Computed values

Within Meep, on r²SCAN+D4, TiTe5 [Cmcm] is found to have a wire-grid extinction ratio at 248 nm of 17.6 dB and a wire-grid transmittance at 248 nm of 41 %. Y3C [Immm] was studied in Meep, on r²SCAN, where its wire-grid extinction ratio at 248 nm equals 12.9 dB and its wire-grid transmittance at 248 nm equals 40 %. Within Meep, on r²SCAN+rVV10 with the gap of HSE06, Ti4V2O13 [C2/c] is found to have a wire-grid extinction ratio at 248 nm of 47.1 dB and a wire-grid transmittance at 248 nm of 39 %. La5Ni2B2N5 [I4/mmm] was studied in Meep, on r²SCAN, where its wire-grid extinction ratio at 248 nm equals 24.9 dB and its wire-grid transmittance at 248 nm equals 49 %. NaInTe2 [I-42d] was studied in Meep, on r²SCAN+rVV10 with the gap of HSE06, where its wire-grid extinction ratio at 248 nm equals 47.1 dB and its wire-grid transmittance at 248 nm equals 42 %. ordered Mg0.75Cd0.25Te [Pmn2_1] (gap: HSE06, wavelength: 248, period: 100, width: 30, height: 150) was studied in an index that was given by hand (remark: with an index that was given by hand), where its wire-grid extinction ratio at 248 nm equals 64.5 dB, its wire-grid transmittance at 248 nm equals 41 %, its film's refractive index n at 248 nm equals 2.77 and its film's extinction coefficient k at 248 nm equals 1.58. LaIr2CdBi2 [P-4m2] was studied in Meep, on r²SCAN+rVV10, where its wire-grid extinction ratio at 248 nm equals 33.8 dB and its wire-grid transmittance at 248 nm equals 45 %. Within Meep, on r²SCAN with the gap of HSE06, Sc2Zr3N6 [C2/m] is found to have a wire-grid extinction ratio at 248 nm of 28.2 dB and a wire-grid transmittance at 248 nm of 47 %. Within Meep, on PBEsol with the gap of HSE06, SrPbZnWO6 [I-4] (gap: HSE06, wavelength: 248, period: 100, width: 30, height: 150) is found to have a wire-grid extinction ratio at 248 nm of 31.7 dB and a wire-grid transmittance at 248 nm of 33 %. Within Meep, on r²SCAN with the gap of HSE06, Pt5P5HS5Cl2 [Pc] is found to have a wire-grid extinction ratio at 248 nm of 44.5 dB and a wire-grid transmittance at 248 nm of 42 %. Within Meep, on r²SCAN with the gap of HSE06, SrBi4Ta2O11Te [Pmc2_1] is found to have a wire-grid extinction ratio at 248 nm of 45.2 dB and a wire-grid transmittance at 248 nm of 42 %. Within Meep, on r²SCAN, BaOs2B2 [I4/mmm] is found to have a wire-grid extinction ratio at 248 nm of 38.4 dB and a wire-grid transmittance at 248 nm of 43 %.